Computed values

Compound & Symmetry & lab value & Functional & Remark & Energy of formation [eV/atom] \\
\hline
α-tungsten silicide & - & formation enthalpy = -92 kJ/mol, or -0.318 eV/atom (MoSi2-type, C11b, 298 K) & PET-MAD-S 1.6 (machine-learned potential) & - & -0.31 \\
TiGeO₄ & Cmmm & - & LAK & doubtful: it includes the strain energy of another functional's geometry & -2.62 \\